SevenNet-0 (machine-learned potential) run on Cs3Rb5O4 (space group Cm, #8), Cm site ordering, fraction of unlike pairs = 58% (remark: doubtful: it relaxed to a cell whose proportions differ from the given one's by over 8%) finished: formation energy = -1.0 eV per atom
GGA-PBE run on HfSiO4 (space group P-421m, #113) finished: ρ = 7.284 g cm⁻³, average nearest-neighbour interatomic distance = 1.847 Å, a-axis length = 4.535 Å, c = 5.997 Å, average of the 6 shortest interatomic distances from the Si site = 1.842 Å; vs expt.: HfSiO4 (hafnon (zircon type), I41/amd): density = 6.97 g/cm³
SevenNet-l3i5 (machine-learned potential) run on MoRe (space group R-3m, #166) finished: formation energy = 0.1 eV per atom
WC run on InSe (space group Pnnm, #58) finished: lowest zone-center optical phonon frequency (negative if imaginary) = 33.68 cm-1
PET-OMat-S+D3(BJ) (machine-learned potential) run on Bi2O2Se (space group I4/mmm), -2.4% uniaxial strain along [001] finished: lowest zone-center optical phonon frequency (negative if imaginary) = 65.87 cm-1
r2SCAN+rVV10 run on VPtS2Se2 (space group C2/m), +3% uniaxial strain along [001], other dimensions held finished: net magnetization = 0.2 Bohr magnetons per atom
PET-OMat-S (machine-learned potential) run on Fe2Co2N (space group P4/mmm, #123) finished: cell volume per atom = 11 Å3/atom
LAK run on LaBi2FeO6 (space group R3, #146), at 20 GPa (remark: doubtful) finished: hole effective mass (harmonic mean over directions) = 2.058 m0
DFT-LDA run on Ti6FeTeS (space group P-6, #174), in the Zr6FeTeS lattice finished: electronic density of states near the Fermi level (within about 0.2 eV) = 1.384 states/eV per atom
HSE run on VHf2NbO8 (space group Cmm2, #35) finished: net magnetization = 0.2 Bohr magnetons per atom
GLLB-SC run on YScIn2N4 (space group Cm, #8), +1.5% shear deformation between [001] and [010] (remark: doubtful) finished: hole effective mass (harmonic mean over directions) = 0.648 m0
MACE-MPA-0 (machine-learned potential) run on MnV2O6 (space group C2/m, #12), at 4 GPa finished: cell volume per atom = 11 Å3/atom
SevenNet-l3i5 (machine-learned potential) run on BaCuSnSe4 (space group I4mm, #107) finished: lowest zone-center optical phonon frequency (negative if imaginary) = 21.03 cm-1
SevenNet-l3i5 (machine-learned potential) run on Ag2BC2 (space group I4/mmm) finished: formation energy = 1.2 eV per atom
optB88-vdW run on W2Mo2Se3Te5 (space group P3m1), -2% uniaxial strain along [0001] finished: computed direct band gap = 0.357 eV
SevenNet-l3i5+D3(BJ) (machine-learned potential) run on K4NaCl5 (space group C2/m, #12) finished: cell volume per atom = 29 Å3/atom
DFT-LDA run on YInO3 (space group R32, #155) (remark: doubtful) finished: hole effective mass (harmonic mean over directions) = 1.712 m0
optB88-vdW run on WNbS2Se2 (space group P3m1), +3% biaxial strain in the (0001) plane, other dimensions held finished: computed energy band gap = 0.0 eV
GGA-PBE run on In2GaAlO6 (space group P-6m2), -1.6% uniaxial strain along [0001] (remark: doubtful) finished: hole effective mass (harmonic mean over directions) = 1.797 m0
GLLB-SC run on inverse spinel Zn2SnO4 (space group Imma, #74) finished: CBM effective mass = 0.27 m0; vs expt.: Zn2SnO4 (Fd-3m): electron mass = 0.23 m_e
PET-OMAD-S (machine-learned potential) run on ScBN2 (space group C2/m, #12) (remark: doubtful: it includes the strain energy of another functional's geometry) finished: formation energy = -1.2 eV per atom
HSE run on 3C-SiC (space group F-43m, #216), uniaxial [110] strain of +3.6%, laterally clamped finished: computed energy band gap = 2.2 eV; vs expt.: unstrained SiC (3C, F-43m): band gap = 2.39 eV (298 K)
optB88-vdW run on Ti2SiGe (space group P-6m2, #187), -2.4% (0001) biaxial strain, out-of-plane dimension fixed finished: mean carrier speed at the Fermi energy = 3.182 10⁵ m/s, energy difference ΔE with respect to the unstrained lattice = 14.15 meV/atom, ⟨σ∥⟩ (tension positive) = -5.442 GPa
MACE-MPA-0 (machine-learned potential) run on MoMnN (space group I-4m2, #119) finished: bulk modulus B0 = 156 GPa